crystal, space group, case, method, transition-state germanium magnetic moment [μ_B], transition-state relaxation volume [Å^3], minimum Ge-Ta distance at the transition state [Å], minimum Ge-Al distance at the transition state [Å]
Ta2AlC, P63/mmc, "Ge migration by the vacancy mechanism, on Al's site, paired with a vacancy of Al", r²SCAN, 0, -0.7, 2.78, 3.09